Simulation summary

- LuScNi3B6 [Amm2, no. 38]: r²SCAN atomic volume 10 Å^3/atom